When Imma Zn2SnO4(010) [spinel (110)] on F-43m GaSb(110) is calculated with r2SCAN+rVV10 with HSE06 band edges, the valence offset (film less substrate) is -2.92 eV and the conduction offset (film less substrate) is -0.714 eV.